Calculated properties

| compound | symmetry | case | functional | remark | result |
|---|---|---|---|---|---|
| LaIr2Ga2 | P4/nmm, #129 | (100) surface plane, film 4.3 angstroms in thickness | GGA-PBEsol | - | D(E) averaged from about 0.2 eV below to about 0.2 eV above EF 0.486 states/eV per atom |
| Pd4Cu3Al2 | P-3m1, #164 | (10-10) surface plane, film 10.9 angstroms in thickness | r²SCAN | doubtful | D(E) averaged from about 0.2 eV below to about 0.2 eV above EF 0.331 states/eV per atom |
| TaW2Mo | P4mm, #99 | (110) surface plane, film 4.5 angstroms in thickness | r²SCAN+D3(BJ)-ATM | - | D(E) averaged from about 0.2 eV below to about 0.2 eV above EF 1.148 states/eV per atom |
| Ca2Ir2Al3 | C2/m, #12 | (001) surface plane, film 12.8 angstroms in thickness | r²SCAN | doubtful | D(E) averaged from about 0.2 eV below to about 0.2 eV above EF 0.428 states/eV per atom |
| Y2ScRh3 | Cmmm, #65 | (100) surface plane, film 9.4 angstroms in thickness | HISS | doubtful | D(E) averaged from about 0.2 eV below to about 0.2 eV above EF 0.479 states/eV per atom |
| NbW2Mo | Immm, #71 | (010) surface plane, film 4.5 angstroms in thickness | r²SCAN+SOC | - | D(E) averaged from about 0.2 eV below to about 0.2 eV above EF 1.103 states/eV per atom |
| EuRu2As2 | - | (101)-oriented film, thickness of about 8 Å, with substitution of the outermost As by Si | GGA-PBEsol | - | D(E) averaged from about 0.2 eV below to about 0.2 eV above EF 1.325 states/eV per atom; spin polarization near EF 65.89 %; highest spin moment of any atom 6.764 μ_B |
| WMo2O6 | P4_2/mnm, #136 | (100) surface plane, film 9.8 angstroms in thickness | HSE03 | - | D(E) averaged from about 0.2 eV below to about 0.2 eV above EF 0.252 states/eV per atom |
| HfAg | P4/nmm, #129 | - | r²SCAN+SOC | - | D(E) averaged from about 0.2 eV below to about 0.2 eV above EF 0.522 states/eV per atom; average electron speed at the Fermi level 4.723 10⁵ m/s |
| WNiSi | - | (001)-oriented film, around 10 Å in thickness, indices relative to the ordered structure's axes, outermost W exchanged for Ti | LDA | - | D(E) averaged from about 0.2 eV below to about 0.2 eV above EF 0.768 states/eV per atom |
| SrZn2AlSi | I4mm, #107 | (100) surface plane, film 6.4 angstroms in thickness | LDA | doubtful | D(E) averaged from about 0.2 eV below to about 0.2 eV above EF 0.434 states/eV per atom |
| Co2NiAl | I-4m2, #119 | (100) surface plane, film 9.1 angstroms in thickness | GGA-PBEsol | - | D(E) averaged from about 0.2 eV below to about 0.2 eV above EF 1.130 states/eV per atom; spin polarization near EF -61.42 %; highest spin moment of any atom 1.727 μ_B |